Simulation summary

r2SCAN+rVV10//rev-vdW-DF2 gives the loss of one Cl atom from adsorbed MoOCl3 to the Mo(110) surface, leaving MoOCl2* and Cl*, at a hydrogen precoverage of 10.7 atoms per nm² (periodic surface cell of 1.12 square nanometres) (remark: the same calculation in rev-vdW-DF2 missed its lab check on clean surfaces' barriers; it may split as it lands; the barrier may be too low, as DFT didn't follow the whole path) an activation barrier relative to the adsorbed reactant of 0.33 eV. r2SCAN-D4/SMD//B3LYP-D4 with 12 explicit outer waters gives the aqueous deprotonation step [Ru(SO4)2(H2O)4]⁻ → [Ru(SO4)2(OH)(H2O)3]²⁻ + H⁺ (ligand, in any protonation state: sulfate) (remark: the same calculation in ωB97M-V/SMD missed its lab check; the method's mean absolute error on like measurements is 2.6 log units) an acid dissociation constant (pKa) at 25 °C of 6.0. HISS predicts that P on O's site in wurtzite ZnO (P63mc) (net spin 1 μB at charge 0 and 0 μB at charge -1) (remark: such values missed their lab check) has a photon energy of vertical emission on electron capture at charge 0, if radiative of 0.36 eV, a vertical optical ionization energy, electron to the conduction band, initial charge state -1 of 1.84 eV, an E_em^vert (h⁺ capture, initial q = -1) of 1.62 eV and a vertical absorption energy for exciting a valence band electron to the defect at charge 0 of 3.10 eV. HSE06 predicts that the point defect Co_i in alpha-aluminum(III) oxide (charge +2, spin 3/2, about Ci symmetry, nucleus: Co with 6 O at 1.98 to 1.99 Å and 2 Al at 2.25 Å, part of the defect and with the most spin) (remark: transition-metal guests' couplings missed their lab check; the orbital term is left out, and may be large) has a ⁵⁹Co principal A value of smallest magnitude of -84.6 MHz, a ⁵⁹Co HFC principal value A_ii of intermediate magnitude of -160 MHz, a ⁵⁹Co principal hyperfine coupling constant of largest magnitude of -254 MHz and a core spin-polarization correction to the ⁵⁹Co isotropic hyperfine parameter a_iso of -218 MHz. r2SCAN predicts that a Zn atom (bonded to 3 O; to 4 O without the defect; 3.82 Å from the defect) at interstitial H (charge -1; as a hydroxyl; nearest metals Zn at 2.5 Å, Zn at 2.5 Å, In at 2.7 Å, Zn at 2.7 Å and Zn at 2.8 Å) in amorphous indium gallium zinc oxide with an atomic ratio of In:Ga:Zn = 1:1:4 (remark: such values missed their lab check; a learned potential made the glass; metals trap two of the electrons, and in HSE06 such forms are almost never as stable as charge +1; includes a lasting rearrangement of the glass) has a C_Q (e²qQ/h) of ⁶⁷Zn of 49.8 MHz and an electric field gradient asymmetry parameter of 0.15. rev-vdW-DF2//r2SCAN+rVV10 gives the etch step *Zn + *SH + HCl(g) → *Zn-Cl + H2S(g) (HCl turning SH into H2S) on ZB ZnS(110) with H2S at one per top Zn site, one in three dissociated to SH and H (in-plane supercell area: 1.22 nm2) (remark: not checked against measurements; the product is barely a minimum; the reference surface relaxed to a lower form) an energy of the adsorbed products relative to the separated reactants, before desorption of 0.06 eV. ωB97M-V/SMD//B3LYP-D4 gives Ge–O bond cleavage in GeF3-OSiH3 (a cluster model of SiGe oxide) by HF in aqueous solution (with 3 extra explicit water molecules and 1 M etchant, via an associative route) (remark: this method missed its lab check; no saddle was found, so a constrained structure stands in for it) an electronic energy of TS1 (Ge–F bond formation and 2 H transfers) relative to the separated reactants of -23.1 kJ/mol. HSE06 predicts that the point defect Mo_i in luzonite Ga3AlAs4 (ordered alloy, chemical potentials referenced to the elemental phases) (remark: a lower state may be missing; a hybrid suits this metal reservoir poorly; not checked against measurements) has a midgap formation energy of 3.30 eV, an energetically most favorable charge state, Fermi level halfway between VBM and CBM of 1 e, an E_form at the VBM (q = +2) of 2.07 eV, an E_form at the VBM (q = +1) of 2.47 eV and an E_form at the VBM (q = 0) of 3.35 eV.